Calculated properties

Sr-Au-Ga compound SrAu5Ga (space group I-4m2), (1 0 0) surface plane, 3.6 Å film by PBEsol => work function 4.99 eV
ordered CuIn0.5Ga2.5P2S2 (space group I-42m) by PET-OMAD-S (machine-learned potential) => aggregate shear-wave velocity V_S 2.892 km/s, Debye temperature (elastic) 355.3 K
Sc2Ga3AlN6 (space group C2/m), (100) surface, 4.5 Å film by mBEEF => calculated E_gap 0.36 eV
CdZn5S2Se4 (space group P3m1), neutral S vacancy (next to 3 Cd and 1 Zn), 36-atom cell by r2SCAN => calculated width of the largest electronic gap close to E_F 1.761 eV, calculated occupied-unoccupied gap 1.761 eV